First-principles data

At the SevenNet-0 (machine-learned potential) level, Hf$_4$MoGa (P4/mcc) shows a formation enthalpy of -0.25 eV/atom. According to LDA, Hf$_3$S$_2$Se$_2$Te$_2$ (P3m1) (under +1.8% shear between [1$\bar{1}$00] and [0001]) has a density of electronic states g(E) within roughly 0.2 eV on either side of the Fermi level of 0.232 states/eV per atom.